Zn2In2As2SeS [Pm, monoclinic], SL with (m, n) = (2, 2) by HSE06 -> mean distance from S to its 4 nearest neighbours 2.500 Å, mean distance from Se to its 4 nearest neighbours 2.587 Å
MgZn3Hg2TeSSe4 [Cm, monoclinic], SL with (m, n) = (1, 1) by HSE06 -> mean distance from S to its 4 nearest neighbours 2.481 Å, mean distance from Te to its 4 nearest neighbours 2.709 Å